Computed values

When C$_{3}$H$_{6}$N$_{10}$Te$_{3}$ in No. 1 (at a pressure of 2 GPa) is calculated with rVV10, the density of states within about 0.4 eV of the Fermi level is 0.150 states/eV per atom.
We ran LDA on platinum silver nickel silicide (Pt$_{2}$AgNiSi$_{4}$) in No. 6 (+3% isotropic strain within the (001) plane) and found that its density of states within about 0.2 eV of the Fermi level is 0.326 states/eV per atom.
When scandium nickel aluminum germanide (Sc$_{2}$NiAl$_{4}$Ge$_{2}$) in No. 139 is calculated with WC (remark: doubtful: it includes the strain energy of another functional's geometry), the formation energy is -0.62 eV/atom.
We ran MACE-MPA-0 (machine-learned potential) on lanthanum mercury oxide (La$_{3}$HgO) in No. 221 and found that its volume is 25.5 Å³/atom.
When TeO2 in Aea2 is calculated with r2SCAN, the computed band gap is 0.00 eV. Experimentally, TeO2 (amorphous) has an optical gap of 3.79 eV (bulk glass).
When TiSi2O6 in C2 (+3.6% uniaxial strain along [010], other dimensions held) is calculated with PBEsol (remark: doubtful), the electron effective mass is 3.31 m_e.
When BaSrZrTiO$_{6}$ in No. 216 is calculated with rev-vdW-DF2 (remark: doubtful), the hole mass (harmonic mean over directions) is 1.178 m_e.
We ran HSE06 on Mn$_{3}$CuPtNi$_{7}$ intermetallic in No. 47 and found that its computed band gap is 0.00 eV.
We ran HSEsol on CSe$_{2}$ in No. 205 (at a pressure of 1 GPa) and found that its computed band gap is 2.89 eV.
We ran HSE06+D3(BJ) on rhombohedral IrAg2Br6 in No. 148 (same cell size and shape as Ag2IrCl6) and found that its computed band gap is 0.00 eV.
We ran PBEsol on Cd$_{2}$ZnS$_{2}$Se in No. 156 (at a pressure of 1.5 GPa) and found that its volume is 23.3 Å³/atom.
We ran rVV10 on C$_{5}$H$_{8}$BrIN$_{2}$OTe in No. 2 and found that its bulk modulus is 15 GPa.
When tungsten germanide (WGe$_{2}$) in No. 180 is calculated with MS1, the computed band gap is 0.00 eV.
When chromium rhodium selenide (CrRh$_{2}$Se$_{4}$) in No. 12 (120° magnetic spiral) is calculated with PBEsol, the magnetic moment is 0.00 μB/atom.
We ran MS0 on 1T-VTe2 in P-3m1 (+3% biaxial strain in the (0001) plane) and found that its magnetic moment is 0.46 μB/atom.
We ran PBEsol on Ta$_{4}$AlW$_{5}$ intermetallic in No. 123 and found that its density of states within about 0.2 eV of the Fermi level is 0.725 states/eV per atom.
When scandium zinc antimonide (Sc$_{2}$ZnSb$_{4}$) in No. 115 (-0.8% isotropic strain within the (001) plane) is calculated with vdW-DF2, the mean in-plane stress, positive in tension is -0.730 GPa.
When CrCu$_{5}$ intermetallic in No. 12 is calculated with LDA, the density of states within about 0.4 eV of the Fermi level is 0.544 states/eV per atom and the largest spin moment on one atom is 2.927 μB.
We ran HSE06 on lanthanum platinum oxide (La$_{4}$PtO$_{8}$) in No. 65 and found that its computed band gap is 3.30 eV.
When palladium silicide (Pd$_{4}$Si) in No. 129 is calculated with MACE-MPA-0 (machine-learned potential), the lowest optical phonon at the zone centre (negative if imaginary) is 71.07 cm⁻¹.
When HfTi7O16 in P1 (+2% uniaxial strain along [001], other dimensions held) is calculated with LAK, the computed band gap is 2.97 eV.
When NiAlPb intermetallic in No. 216 is calculated with HSEsol, the computed band gap is 0.00 eV.
We ran r2SCAN on NbTaAl intermetallic in No. 194 and found that its elastic constant C33 is 378.8 GPa, its elastic constant C44 is 55.46 GPa, its Poisson's ratio (Hill average) is 0.325, its longitudinal speed of sound in a polycrystal is 5.255 km/s, its transverse speed of sound in a polycrystal is 2.678 km/s and its elastic Debye temperature is 347.0 K.
When chromium hydride (CrH$_{3}$) in No. 221 is calculated with rMS-RPBEl, the magnetic moment is 0.65 μB/atom.